Q: What does r²SCAN give for Au2GaSn [Pmmn, orthorhombic]?
A: The ρλ product along the least favorable axis is 14.7 ×10⁻¹⁶ Ω m².

Task: estimate the r²SCAN result for CrP4 [Cc, monoclinic].
Answer: ρλ product along the least favorable axis 138 ×10⁻¹⁶ Ω m²

Task: estimate the r²SCAN result for Ti2PdPt9 [P4/mmm].
Answer: ρλ product along the least favorable axis 18.4 ×10⁻¹⁶ Ω m²

Q: What does r²SCAN give for Hf3Ag2In3 [Immm, orthorhombic]?
A: The ρλ product along the least favorable axis is 34.5 ×10⁻¹⁶ Ω m².

Task: estimate the r²SCAN result for Rh5Ga2Al [Pbam, orthorhombic].
Answer: ρλ product along the least favorable axis 27.4 ×10⁻¹⁶ Ω m²

Q: What does r²SCAN give for Hf2Si [P6_3/mmc, hexagonal]?
A: The ρλ product along the least favorable axis is 50.7 ×10⁻¹⁶ Ω m².

Task: estimate the r²SCAN result for Co2ZnC [R3m, rhombohedral].
Answer: ρλ product along the least favorable axis 32.1 ×10⁻¹⁶ Ω m²

Q: What does r²SCAN give for PdCuAs [I4mm, tetragonal]?
A: The ρλ product along the least favorable axis is 9.92 ×10⁻¹⁶ Ω m².

Q: What does r²SCAN+rVV10 give for RhAuBi6 [R-3]?
A: The ρλ product along the least favorable axis is 25.8 ×10⁻¹⁶ Ω m².

Q: What does r²SCAN give for Hf2Se3 [Cc, monoclinic]?
A: The ρλ product along the least favorable axis is 131 ×10⁻¹⁶ Ω m².

Task: estimate the r²SCAN result for W13Mn3 [Amm2, orthorhombic].
Answer: ρλ product along the least favorable axis 19.0 ×10⁻¹⁶ Ω m² and degree of transport spin polarisation -55 %

Task: estimate the r²SCAN result for MgPd6Bi [P4/mmm, tetragonal].
Answer: ρλ product along the least favorable axis 17.5 ×10⁻¹⁶ Ω m²

Q: What does r²SCAN give for Y2Pt8B [Amm2, orthorhombic]?
A: The ρλ product along the least favorable axis is 31.4 ×10⁻¹⁶ Ω m².

Task: estimate the r²SCAN result for Ca2Ni3GaSi4 [P-4m2, tetragonal].
Answer: ρλ product along the least favorable axis 21.5 ×10⁻¹⁶ Ω m²

Q: What does r²SCAN+rVV10 give for La4Bi3N2 [C2/m, monoclinic]?
A: The ρλ product along the least favorable axis is 111 ×10⁻¹⁶ Ω m².

Q: What does r²SCAN give for Pd12Au6In [R-3]?
A: The ρλ product along the least favorable axis is 21.2 ×10⁻¹⁶ Ω m².

Task: estimate the r²SCAN result for La2ScPd4Sb3 [P-4m2, tetragonal].
Answer: ρλ product along the least favorable axis 60.0 ×10⁻¹⁶ Ω m²

Task: estimate the r²SCAN result for ScCu5Al2 [P4/mmm, tetragonal].
Answer: ρλ product along the least favorable axis 13.5 ×10⁻¹⁶ Ω m²

Task: estimate the r²SCAN result for RuIr5Ga4 [P4/mmm, tetragonal].
Answer: ρλ product along the least favorable axis 10.8 ×10⁻¹⁶ Ω m²

Q: What does r²SCAN give for DyPtP [P-6m2, hexagonal]?
A: The ρλ product along the least favorable axis is 19.2 ×10⁻¹⁶ Ω m².

Task: estimate the r²SCAN result for ScRu5Ga4 [P4/mmm, tetragonal].
Answer: ρλ product along the least favorable axis 12.0 ×10⁻¹⁶ Ω m² and degree of transport spin polarisation -1 %

Q: What does r²SCAN give for Ag6CuS4 [C2, monoclinic]?
A: The ρλ product along the least favorable axis is 77.1 ×10⁻¹⁶ Ω m².

Q: What does r²SCAN give for Ca3Ga8 [Immm, orthorhombic]?
A: The ρλ product along the least favorable axis is 105 ×10⁻¹⁶ Ω m².

Task: estimate the r²SCAN result for Nb3Mn8Ru [P3m1, trigonal].
Answer: ρλ product along the least favorable axis 70.4 ×10⁻¹⁶ Ω m²